Calculated properties

| Formula | System | Functional | Remark | Result |
|---|---|---|---|---|
| otherwise H-covered Si(001)-2×1 | reaction GeH3Cl(g) → GeH3* + Cl* (dissociative adsorption) at neighbouring atoms of two dimers in one row (bare Si and bare Si), 2.36 nm² cell | rev-vdW-DF2//r2SCAN+rVV10 | r2SCAN+rVV10 missed its lab check on barriers | activation energy from the adsorbed state 0.14 eV; ETS − E(separated reactants) -0.48 eV; reverse reaction barrier 2.44 eV; ΔE‡_overall, largest rise from any state to a subsequent one 0.14 eV |
| an O vacancy near the interface of amorphous HfO2 on monolayer WS2 | 4.3 Å into the amorphous HfO2 from interface 2, at a site bonded to 4 Hf, Fermi level at the VBM of monolayer WS2, against O2 molecules | HISS | one site in one model; not checked against measurements | ΔHf (q = +1) 3.21 eV; ΔHf (q = 0) 6.01 eV |